compound, symmetry, system, theory, result
GdScO3, Pnma, +1.6% uniaxial strain along [010], GGA-PBEsol, longest Gd bond length in the first coordination shell 2.910 angstrom; average transverse strain -0.423 %
GdBaSi4, Immm, "biaxial ε∥ = +2%, (010) plane", GGA-PBEsol, longest Gd bond length in the first coordination shell 3.155 angstrom; ε⊥ (normal to the (010) plane) -1.622 %
PdGd, Cmcm, uniaxial strain ε = -1.5% along [010], GGA-PBEsol, longest Gd bond length in the first coordination shell 2.990 angstrom; average transverse strain 0.559 %